Computed values

According to rev-vdW-DF2, B2NSb (space group P-6m2) has a lowest zone-center optical phonon frequency (negative if imaginary) of -326.8 cm⁻¹.